First-principles data

According to HSE06, an O–Zr defect pair (O_i–Zr_Ga) in beta-Ga2O3 (charge 0, spin 1/2, on the Ga site with 6 O at a mean 2.00 Å, about C1 symmetry, nucleus: Ga with 6 O at 1.86 to 2.18 Å, 3.35 Å from the atom with the most spin) (remark: this charge is never the stable one) has an e²qQ/h for ⁶⁹Ga of -25.2 MHz, an EFG asymmetry parameter η of 0.24, an atomic spin population (Voronoi partitioning) of -0.002 electrons, an atomic s spin population ρ_s (PAW sphere) of -0.002 electrons, a net p-electron spin within the atom's projector augmented-wave sphere of -0.002 electrons and a d-projected spin magnetization within the atom's PAW sphere of 0.001 electrons.